| formula | symmetry | functional | incompressibility [GPa] |
|---|---|---|---|
| Sr2ZrTiO6 | #123 | rigid-ion Morse (force field) | 174 |
| In4AlN5 | #160 | MACE-MPA-0 (machine-learned potential) | 125 |